Y6As5Se [C2/m] / r²SCAN / unscreened Drude plasma energy 3.36 eV / first (lowest) plasmon energy 1.01 eV / extent of the optically clear region above the plasmon energy 0.52 eV / total solar absorptance of an opaque surface 65 % / luminous transmittance T_lum for a 10 nm thin film 43 % / energy width ΔE of the hyperbolic window 0.00 eV
InTa2Te4 [Imm2] / r2SCAN+rVV10 / unscreened Drude plasma energy 1.85 eV / smallest principal value of unscreened ħω_p 0.57 eV / first (lowest) plasmon energy 16.90 eV / total solar absorptance of an opaque surface 63 % / luminous transmittance T_lum for a 10 nm thin film 34 % / energy width ΔE of the hyperbolic window 0.00 eV
La2HfZrPt2 [Ibam, #72] / r²SCAN / unscreened Drude plasma energy 4.10 eV / smallest principal value of unscreened ħω_p 3.91 eV / first (lowest) plasmon energy 12.64 eV / total solar absorptance of an opaque surface 47 % / luminous transmittance T_lum for a 10 nm thin film 26 % / energy width ΔE of the hyperbolic window 0.00 eV
Mg5AgGa2 [Pbam, #55] / r²SCAN / unscreened Drude plasma energy 5.96 eV / smallest principal value of unscreened ħω_p 5.41 eV / first (lowest) plasmon energy 11.96 eV / −Re(ε)/Im(ε) at a wavelength of 633 nm 1.2 / total solar absorptance of an opaque surface 19 % / luminous transmittance T_lum for a 10 nm thin film 16 %